K2TeCl4Br2 (#139) by OFR2 → electron effective mass 0.47 m₀
Ba2MgF6 (I4/mmm) by vdW-DF2 → electron effective mass 0.53 m₀
Sc2SeTe2 (#160) by rev-vdW-DF2 (remark: doubtful: the gap is so narrow that the bands may be inverted) → electron effective mass 0.48 m₀
K3NaAu2Sb2 (Pm) by v2-sregTM → electron effective mass 0.28 m₀
COSe (R3m) by DFT (LDA) → electron effective mass 1.12 m₀
CsHS (#11) by DFT-PBEsol → electron effective mass 0.38 m₀
C12H12N2Te2 (#2), at 8 gigapascals by rVV10 → electron effective mass 0.56 m₀
Al4Ga2P5As (#8), biaxial ε∥ = +3%, (001) plane by DFT (LDA) → electron effective mass 0.38 m₀
NaPbCoH6 (F-43m) by vdW-DF-C09 → electron effective mass 0.57 m₀
Sn2La2O7 pyrochlore, -1% [001] uniaxial strain by WC → electron effective mass 0.32 m₀
Sc2CF2 (#164) by rVV10 → electron effective mass 0.63 m₀
MoCs3O3H3 (#146), uniaxial ε_[1-100] = +2%, ε⊥ = 0 by DFT-HSE06 → electron effective mass 1.00 m₀
C7H3F2As (#11), at 4 gigapascals by vdW-DF2 → electron effective mass 2.33 m₀
LaAuO2 (Pnnm), +1.5% biaxial strain in the (010) plane, other dimensions held by DFT-HSE06 → electron effective mass 0.39 m₀
Na2PbHfSe4 (sodium lead hafnium selenide) (#10) by DFT-r2SCAN (remark: doubtful) → electron effective mass 0.58 m₀
IrBiS (iridium bismuth sulfide) (#198), -2.4% [001] uniaxial strain by TASK → electron effective mass 0.40 m₀
Xe (#225), at 8 gigapascals by PBEsol+D3 → electron effective mass 0.39 m₀
BaSrAgSb (F-43m) by DFT-r2SCAN → electron effective mass 0.16 m₀
WPbO4 (tungsten lead oxide) (#198) by DFT-r2SCAN → electron effective mass 3.04 m₀
COS (#160), biaxial ε∥ = +2%, (10-10) plane by HSE06+D3 → electron effective mass 1.51 m₀
anatase HfO2 by DFT (LDA) → electron effective mass 0.58 m₀
BaSrCa2Se8 (barium strontium calcium selenide) (#89), lattice parameters set to BaSrCa2Te8 values by DFT-HSE06 → electron effective mass 0.40 m₀
NbTaI6Br2 (#5) by rVV10 (remark: doubtful: the gap is so narrow that the bands may be inverted) → electron effective mass 1.20 m₀
SnCs2Cl5Br (#107), lattice parameters set to Cs2GeCl5Br values by DFT-PBEsol → electron effective mass 0.46 m₀